Computed values

a-SiO₂ (4.1 OH/nm²), reaction [CH2O3S]H* + RuO4 → [CH2O3S]ORuO2(OH)* at a full inhibitor layer of methanesulfonic acid (bound by MeSO3H + OH* → CH3SO3* + H2O; 3.4 per nm²), 1.45 nm² supercell by optB88-vdW//r2SCAN+rVV10 (remark: not checked against measurements; an unconfirmed saddle; one patch of a glass that a learned potential made; the slab has a lower form) → apparent activation energy relative to the separated reactants 0.87 eV, activation barrier relative to the adsorbed state 1.46 eV